Al4Sb3As (space group P-43m), chlorine-on-antimony substitution, ordered alloy, elemental reference states for all atomic chemical potentials / r²SCAN+rVV10 with HSE06 band edges (remark: not checked against measurements) / E_form (EF at midgap): 0.41 eV / stable charge state q at midgap EF: 0.00 e